elemental rhodium [Fm-3m], Sn impurity on the (111) surface, unreconstructed, with the B step (close-packed, with a triangular microfacet), on the vicinal (332) surface with terraces 12.3 Å wide, one Sn per 8.0 Å of step; RPBE on rescaled PBEsol geometries (remark: the same calculation in r2SCAN+rVV10 missed its lab check); energetic preference for the best step site over the best terrace site (positive for accumulation at steps): 0.34 eV; change in step energy per unit length on moving Sn from the terrace to the step: -42 meV/Å; log10 of the step-to-terrace site occupancy ratio (most stable site of each, dilute Boltzmann estimate at 25 °C): 5.8; log10 of the step-to-terrace site occupancy ratio (most stable site of each, dilute Boltzmann estimate at 200 °C): 3.7; log10 of the step-to-terrace site occupancy ratio (most stable site of each, dilute Boltzmann estimate at 400 °C): 2.6
wolfram [Im-3m], Ag impurity on the (110) surface, unreconstructed, with the step along [1-11], on the vicinal (5 4 -1) surface with terraces 11.6 Å wide, one Ag per 8.2 Å of step; r2SCAN+rVV10 on rescaled PBEsol geometries (remark: this method missed its lab check); energetic preference for the best step site over the best terrace site (positive for accumulation at steps): 0.40 eV; change in step energy per unit length on moving Ag from the terrace to the step: -48 meV/Å; log10 of the step-to-terrace site occupancy ratio (most stable site of each, dilute Boltzmann estimate at 25 °C): 6.7; log10 of the step-to-terrace site occupancy ratio (most stable site of each, dilute Boltzmann estimate at 200 °C): 4.2; log10 of the step-to-terrace site occupancy ratio (most stable site of each, dilute Boltzmann estimate at 400 °C): 3.0